Computed values

1. YTi$_2$Co$_2$ (I4/mmm): MACE-MPA-0 (machine-learned potential) lowest optical phonon at the zone centre (negative if imaginary) 121.2 cm⁻¹
2. PbGe$_3$Se$_6$ (Pm), +6.75% shear strain between [100] and [010]: r²SCAN+rVV10 mean distance to the nearest neighbour 2.549 Å, shortest distance from Se to its first shell of neighbours 2.453 Å, longest distance from Se to its first shell of neighbours 3.535 Å